* Ni3Si (space group Pm-3m), Sn migration by the interstitial mechanism: r²SCAN (remark: not checked against measurements; a lower, disordered structure isn't counted) migration barrier in all three dimensions 1.89 eV, highest saddle-point energy along the Sn diffusion path relative to bulk Sn 7.17 eV
* TiSi2 (space group Cmcm), Ga migration by the vacancy mechanism, on Si's site, paired with a vacancy of Si, axes a < c < b: PBEsol on r2SCAN geometries (remark: not checked against measurements; activation energies built on it missed their lab check) activation energy for migration in the [100] direction 0.64 eV, upper bound on the migration barrier within the (010) plane 0.65 eV, upper bound on the migration barrier for three-dimensional diffusion 1.83 eV, highest saddle-point energy for solute jumps, relative to the most stable solute–vacancy pair 0.42 eV
* IrSi (iridium silicide) (space group #62), cobalt diffusion via vacancies, Si sublattice, paired with V_Si, lattice parameters b < a < c: r²SCAN (remark: not checked against measurements; an upper bound; activation energies built on it missed their lab check) activation energy for migration in the [010] direction 0.82 eV, upper bound on the migration barrier for three-dimensional diffusion 1.68 eV, highest saddle-point energy for solute jumps, relative to the most stable solute–vacancy pair 0.38 eV
* ZrSi2 (space group Cmcm), Na migration by the vacancy mechanism, on Si's site, paired with a vacancy of Si, axes c < a < b: PBEsol on r2SCAN geometries (remark: not checked against measurements; activation energies built on it missed their lab check) activation energy for migration in the [100] direction 1.08 eV, upper bound on the migration barrier within the (010) plane 1.11 eV, upper bound on the migration barrier for three-dimensional diffusion 2.00 eV, highest saddle-point energy for solute jumps, relative to the most stable solute–vacancy pair 1.08 eV